Compound	System	Functional	Remark	Zn 2p BE shift vs. mean Zn BE of the defect-free film [eV]
amorphous InGaZnO4 with a low mass density of 5.53 g cm⁻³	Zn atom (neighbours O at 1.89, 2.16, 2.19 and 2.29 Å; H at 1.63 Å; nearest metal In at 2.92 Å; 1.63 Å from the defect) at interstitial H (charge -1; as H on metal; nearest metals Zn at 1.6 Å, In at 2.0 Å, Zn at 3.2 Å, Zn at 3.3 Å and In at 3.7 Å)	r²SCAN ΔSCF	not checked against measurements; a learned potential made the glass; usually not the lowest form at this charge; without the cell's charged background, about 0.2 eV higher per unit of positive charge	-0.04